Relaxed structures from a DFT study of these cases:
- a 2-atom Ni cluster on β-Si3N4(10-10) with 4.5 NH2 and 4.5 NH per nm²
- a single Ni adatom on β-Si3N4(10-10) with 4.5 NH2 and 4.5 NH per nm²
- a 3-atom Ni cluster on β-Si3N4(10-10) with 4.5 NH2 and 4.5 NH per nm²
- a 4-atom Ni cluster on β-Si3N4(10-10) with 4.5 NH2 and 4.5 NH per nm²
- a 5-atom Ni cluster on β-Si3N4(10-10) with 4.5 NH2 and 4.5 NH per nm²
- a 6-atom Ni cluster on β-Si3N4(10-10) with 4.5 NH2 and 4.5 NH per nm²

They can include metastable forms and reference structures, such as a clean host or a free molecule. Learned potentials proposed many of the starting structures, and made any amorphous part.

A slab (H30N54Ni6Si36, net moment 4 μB), relaxed in rev-vdW-DF2 with the first 48 atoms held:
126
Lattice="11.5584 0 0 -1.5723 11.451 0 0 0 27.6" pbc="T T F"
H 10.956 0.417 2
H 8.768 2.326 2
H 6.58 4.234 2
H 4.391 6.142 2
H 2.203 8.051 2
H 0.014 9.96 2
H 4.838 0.961 3.159
H 2.649 2.87 3.159
H 0.461 4.778 3.159
H 9.831 6.686 3.159
H 7.642 8.595 3.159
H 5.454 10.504 3.159
Si 10.872 0.317 3.477
Si 8.683 2.225 3.477
Si 6.495 4.134 3.477
Si 4.306 6.042 3.477
Si 2.118 7.951 3.477
Si -0.071 9.859 3.477
N 5.232 0.477 3.956
N 9.247 0.663 3.975
N 3.044 2.386 3.956
N 7.058 2.571 3.975
N 0.855 4.294 3.956
N 4.87 4.48 3.975
N 10.225 6.203 3.956
N 2.681 6.388 3.975
N 8.037 8.111 3.956
N 0.493 8.297 3.975
N 5.848 10.02 3.956
N 9.863 10.205 3.975
N 0.355 1.511 4.179
N 9.725 3.42 4.179
N 7.536 5.328 4.179
N 5.348 7.237 4.179
N 3.159 9.145 4.179
N 0.971 11.054 4.179
Si 1.998 1.186 4.629
Si -0.19 3.095 4.629
Si 9.18 5.004 4.629
Si 6.991 6.912 4.629
Si 4.803 8.82 4.629
Si 2.614 10.729 4.629
Si 6.138 1.516 4.997
Si 3.95 3.425 4.997
Si 1.761 5.333 4.997
Si -0.427 7.242 4.997
Si 8.943 9.15 4.997
Si 6.754 11.059 4.997
N 10.058 8.232 5.941
N 7.87 10.135 5.943
N 7.251 0.591 5.958
N 5.069 2.508 5.964
N 2.879 4.418 5.963
N 0.684 6.319 5.954
N 2.101 1.272 6.369
N -0.079 3.188 6.366
N 9.297 5.101 6.372
N 7.127 7.04 6.38
N 4.908 8.918 6.37
N 2.719 10.819 6.365
Si 3.244 0.372 7.33
Si 1.052 2.287 7.331
Si 10.419 4.18 7.334
Si 8.227 6.092 7.334
Si 6.035 8.003 7.334
Si 3.844 9.909 7.334
Si 7.393 0.741 7.689
Si 5.215 2.665 7.703
Si 3.026 4.573 7.7
Si 0.827 6.472 7.683
Si 10.217 8.405 7.661
Si 8.03 10.308 7.663
N 9.043 0.415 8.135
N 0.281 8.062 8.125
N 9.692 10.007 8.065
N 6.856 2.31 8.189
N 4.666 4.245 8.189
N 2.454 6.152 8.18
N 4.168 1.442 8.308
N 1.96 3.369 8.312
N -0.254 5.287 8.326
N 6.995 9.07 8.342
N 4.806 10.95 8.316
N 0.158 1.286 8.448
N 9.541 3.168 8.444
N 7.335 5.055 8.396
N 5.125 6.988 8.402
N 9.17 7.177 8.353
N 0.796 10.809 8.45
N 2.958 8.913 8.453
Si 10.06 1.587 8.91
Si 7.894 3.504 8.922
Si 5.726 5.445 8.921
Si 3.508 7.324 8.924
Si 1.317 9.21 8.909
Si -0.847 11.159 8.865
H 9.742 6.597 8.985
H 6.427 9.458 9.111
H 4.114 1.306 9.316
H 2.026 3.134 9.301
H -0.046 4.953 9.267
H 4.589 10.967 9.313
Ni 8.046 8.048 9.799
N 9.767 1.35 10.59
N 7.66 3.443 10.632
N 3.476 7.062 10.629
N 1.117 8.877 10.586
N -0.963 11.022 10.637
N 5.603 5.291 10.68
H 0.202 8.573 10.949
H 9.595 0.402 10.955
H 5.954 4.369 10.987
H 4.638 5.479 10.994
H 0.266 0.435 11.067
H 7.981 2.573 11.061
H 8.044 4.25 11.145
H 2.57 7.247 11.062
H -0.062 10.775 11.061
H 4.224 7.54 11.153
Ni 9.346 9.613 11.244
H 10.141 1.968 11.308
Ni 6.801 6.696 11.295
H 1.69 9.307 11.31
Ni 7.22 8.909 11.837
Ni 8.916 7.434 11.9
Ni 8.861 9.146 13.446
